Computed values

According to PBEsol ΔSCF on r2SCAN+rVV10 geometries, a surface N atom (bonded to 2 H and Si, and to Hf of the adsorbate; donating an H bond to N; level with the adsorbate-free surface's top heavy atom) beside the adsorbed product of the step N-H* + HfCl4 → N-HfCl3* + HCl on (10-10) face of beta-Si3N4 bearing 4.5 NH2 and 4.5 NH species per square nanometre (θ = 0.76 nm⁻²) (remark: its lab check passed, but had no case like this; the product may have lower forms) has a N 1s core ionization energy (relative to the vacuum level of the surface with no adsorbate, calibrated using one experimental peak) of 403.07 eV and a N 1s core-level shift with respect to the substrate line of 1.60 eV. At the HSE06 ΔSCF on r2SCAN+rVV10 geometries level, an N atom (in a molecule with no bond to the surface; bonded to H and 2 C) of intact adsorbed pyrrole on amorphous SiO2 surface with OH at an areal density of 4.1 nm⁻² (θ = 0.69 nm⁻²) (remark: its lab check passed, but had no case like this; one small patch, and a learned potential made the glass; the surface is metastable, as it has a lower form) shows a N 1s core ionization energy (relative to the vacuum level of the surface with no adsorbate, calibrated using one experimental peak) of 406.07 eV.